Computed values

1. crystalline TiAlN2–a-ZrO2 interface, with 7 interfacial O atoms per nm²: DFT (r2SCAN) (remark: a learned potential made the glass; this method failed its lab check) effective gate work function φm,eff 5.897 eV